DFT results

Cd5ZnS5Te (space group Cm) by HSE06 → calculated widest gap in the density of states around E_F 1.427 eV, calculated highest occupied to lowest unoccupied eigenvalue gap 1.427 eV
Ag9In5 (space group No. 156), Cd-on-In substitution (site 4 of 5), 20% Cd substitution by r2SCAN+SOC → density of states within about 0.4 eV of the Fermi energy 0.302 states/eV per atom
InSb3Se6 (space group No. 11), (0 1 0) surface, thickness t = 8.2 Å by N12 (remark: doubtful: it includes the strain energy of another functional's geometry) → γ_surf 0.09 J m-2
NbTi3O8 (space group No. 8), neutral O vacancy (site 6 of 8), simulation box of 36 atoms by HSE06 → density of states within about 0.4 eV of the Fermi energy 0.290 states/eV per atom